Computed values

At the PBEsol ΔSCF on r2SCAN+rVV10 geometries level, a Si atom (in a molecule with no bond to the surface; bonded to 2 H and 2 N) of intact adsorbed SiH2(NEt2)2 on SiO<sub>2</sub>(101) (α-cristobalite, single SiOH: 4.9 nm⁻²) (coverage 0.61 per nm²) (remark: its lab check passed, but had no case like this) shows a core-level Si 2p3/2 binding energy (from the vacuum level of the adsorbate-free surface, calibrated to one measured line) of 106.50 eV and a core-level Si 2p3/2 binding-energy shift (relative to the substrate's own line) of -1.90 eV.
According to HSE06 ΔSCF on r2SCAN+rVV10 geometries, a surface Si atom (bonded to H and 2 Si, and to Si of the adsorbate; 0.1 Å above the adsorbate-free surface's top heavy atom; one of 2 alike) beside reacted SiH2 (inserted into a surface Si-Si bond) on H/Si(100)-(2×1) (1 ML, one H per dimer atom) (coverage 0.85 per nm²) (remark: its lab check passed, but had no case like this; other products may be lower) has a core-level Si 2p3/2 binding energy (from the vacuum level of the adsorbate-free surface, calibrated to one measured line) of 104.17 eV and a core-level Si 2p3/2 binding-energy shift (relative to the substrate's own line) of 0.26 eV.